When ZnPtMg [P-6m2, no. 187] is calculated with r²SCAN, the width of hyperbolic range is 0.39 eV and the mean interband ε2 from 800 to 2500 nm is 11. When PbSr$_{3}$Te$_{4}$ [P4/mmm, no. 123] is calculated with HSE06, the calculated band gap is 1.83 eV.